wurtzite AlN [P63mc, No. 186], complex formed by aluminum-site beryllium and aluminum-site calcium, charge -1, spin 1/2, about C1 symmetry, nucleus: N with 4 Al at 1.86 to 1.90 Å, 2.82 Å from the atom with the most spin by HSE06 → ¹⁴N Fermi contact hyperfine constant 2.17 MHz, nitrogen-14 anisotropic hyperfine parameter (A∥ − a)/2 1.78 MHz, ¹⁴N nuclear quadrupole coupling constant -0.20 MHz, EFG asymmetry parameter η 0.77, atomic spin population (Voronoi partitioning) 0.029 electrons, net s-electron spin within the atom's projector augmented-wave sphere 0.001 electrons